Computed values

an Al$_{2}$NP(11-20) slab in R3m, no. 160 (film 5.2 angstroms in thickness) was studied in HSE06, where its electron affinity equals 4.02 eV.

Within HISS, a Co$_{2}$Sb$_{3}$(10-11) slab in R-3c, no. 167 (film 10.5 angstroms in thickness) is found to have a density of states within about 0.2 eV of the Fermi level of 0.439 states/eV per atom.

Within optB88-vdW, a neutral In-on-P antisite in In2GaP2As in P-3m1 (24-atom cell, from the pure elements) (remark: doubtful: it includes the strain energy of another functional's geometry) is found to have a formation energy of 0.50 eV.

Zn$_{6}$S$_{5}$Se in C222, no. 21 was studied in r2SCAN, where its calculated widest gap near the Fermi level equals 2.516 eV and its calculated gap between filled and empty levels equals 2.516 eV.

Within PBEsol, a (110)-oriented surface of ZnMoO$_{4}$ (zinc molybdenum oxide) in P2/c, no. 13 (film 3.6 angstroms in thickness) is found to have an electron affinity of 4.45 eV.

Mg2MnCoNi4N2 in I4/mmm was studied in PBEsol+SOC (remark: not the ground state), where its density of states within about 0.4 eV of the Fermi level equals 0.731 states/eV per atom, its largest spin moment on one atom equals 2.677 μB and its largest orbital moment on one atom, in size equals 0.081 μB.

Within r2SCAN, a SrHN(110) slab in I4mm, no. 107 (film 15.9 angstroms in thickness) is found to have an electron affinity of 0.98 eV.

Within r2SCAN, Ni substituting for Au (next to 7 In and 1 Sb) in Au3In4Sb2 in P3m1 (1 in 12) is found to have a density of states within about 0.4 eV of the Fermi level of 0.336 states/eV per atom.